Within LDA, a (0 0 1)-oriented rock-salt CdO surface (16.5-Å-thick slab) (remark: doubtful) is found to have a work function of 5.19 eV.
A sheet of TaWS2Se2 was studied in HSE06 (remark: doubtful), where its work function equals 5.95 eV.
Within TM, the (001) surface of monoclinic NiCo2Se4 (C2/m) (15.8 Å film) is found to have a work function of 5.14 eV.
A sheet of TaPtS2Se2 (Cm) (2 layers) was studied in rVV10 (remark: doubtful), where its work function equals 4.94 eV.
a (0 1 0)-oriented BiY₆Se₅ surface (C2/m) (18.4-Å-thick slab) was studied in PBEsol, where its work function equals 2.85 eV.
Within rVV10, a sheet of Ta2W3S10 (Cm) (2 layers) is found to have a work function of 5.90 eV.
A (101) film of Ir3Si (about 11 Å thick) was studied in HSE06, where its work function equals 5.07 eV.
Within HSE06, a (1 1 0)-oriented YLaCa₂ surface (P4mm) (7.9-Å-thick slab) is found to have a work function of 2.80 eV.
Within HSE06, a (1 0 0)-oriented IrV₅ surface (Cmmm) (4.3-Å-thick slab) is found to have a work function of 4.65 eV.
a (1 1 0)-oriented Pd₂Sc₂Ge surface (C2/c) (9.5-Å-thick slab) was studied in r²SCAN+D3(BJ)+SOC, where its work function equals 3.04 eV.
The (110) surface of RhGaSb (F-43m) (6.5 Å film) was studied in EV93, where its work function equals 4.04 eV.
a (112̄0)-oriented AlAgAu₄Mg₂ surface (R3̄m) (9.1-Å-thick slab) was studied in r2SCAN, where its work function equals 4.38 eV.
Within r²SCAN+SOC, the (110) surface of Hf5Pd3 (P4/mmm) (6.9 Å film) is found to have a work function of 3.85 eV.
Within HSE06, the (001) surface of CoPt2 (I41/amd) (5.7 Å film) is found to have a work function of 5.06 eV.
Within PBEsol, the (100) surface of TaCoNi2 (I-4m2) (3.6 Å film) is found to have a work function of 4.45 eV.
A (100) film of CaFeC (about 12 Å thick (on the ordered crystal's own axes), with Y for the outermost Ca) was studied in v2-sregTM, where its work function equals 3.74 eV.
a (1 1 0)-oriented In₂PSb surface (Amm2) (6.4-Å-thick slab) was studied in HSE06, where its work function equals 4.28 eV.
Within MS-PBEl, the (100) surface of Pd7BiTe2 (I4/mmm) (8.7 Å film) is found to have a work function of 4.42 eV.
The (11-20) surface of In3Te2 (R-3m) (6.5 Å film) was studied in PBEsol, where its work function equals 4.24 eV.
A (100) film of CoZnSn (about 10 Å thick (on the ordered crystal's own axes), with Fe for the outermost Co) was studied in r2SCAN (remark: doubtful), where its work function equals 4.40 eV.
Within PBEsol, the (0001) surface of Pt2AuTe3 (P-3m1) (10.2 Å film) is found to have a work function of 4.85 eV.
Within r²SCAN+rVV10, a (1 1 0)-oriented WCs₂Br₆ surface (Fm3̄m) (11.2-Å-thick slab) is found to have a work function of 4.48 eV.
Within PBEsol, a (1 0 0)-oriented La₄SrTe₅ surface (I4/mmm) (6.8-Å-thick slab) is found to have a work function of 2.78 eV.
a (1 0 0)-oriented InAg₂Au₃ surface (Pmmn) (9.6-Å-thick slab) was studied in HISS, where its work function equals 4.82 eV.
A (110) thin film of Ru₂WTi₃ (~9 Å thick) was studied in vdW-DF-cx, where its work function equals 4.21 eV.
The (11-20) surface of KCrSeTe (R3m) (7.9 Å film) was studied in PBEsol, where its work function equals 3.51 eV.
Within PBEsol, a (1 1 0)-oriented GaAg₂PdF₆ surface (P1̄) (9.7-Å-thick slab) (remark: doubtful: the cells may differ in a second way, such as a distortion that only some of them made, so their differences needn't come from the stated change) is found to have a work function of 6.24 eV.
a (101̄0)-oriented Mo₃BaSe₃ surface (P6₃/m) (7.7-Å-thick slab) was studied in optB86b-vdW, where its work function equals 2.78 eV.
Within r2SCAN, a (112̄0) thin film of CoFe₂Mn (thickness ~7 Å, Pd replacing the outermost Mn atoms) (remark: doubtful) is found to have a work function of 4.20 eV.
Within r2SCAN, a (010) thin film of Y₂CaTe₃ (thickness ~9 Å, Pb replacing the outermost Ca atoms) is found to have a work function of 3.10 eV.
Within PBEsol, a (1 0 0)-oriented CoCr₅ surface (Cmmm) (4.0-Å-thick slab) (remark: doubtful) is found to have a work function of 4.86 eV.
a (0 0 1)-oriented Rh₂W surface (I4₁/amd) (11.5-Å-thick slab) was studied in r2SCAN, where its work function equals 4.99 eV.